First-principles data

Task: estimate the r²SCAN ΔSCF on HSE06 geometries result for a Si atom (bonded to 3 O at 1.60 to 1.63 Å and 1 S at 2.10 Å; bonded to the added S; 2.2 Å into the amorphous SiO2 from the interface) at an N dangling bond (backed by two Si) with S in place of the N (charge 0; 2.1 Å into the amorphous SiO2 from the interface) in a stack of nitrided SiO₂ on (001) silicon (remark: atoms' shifts narrowly missed their lab check; one small model of the interface; the frozen core made Si's shifts 12% too large in test molecules; includes this model's interface dipole).
Answer: Si 2p binding energy minus its mean over interior atoms of the silicon without the defect 3.59 eV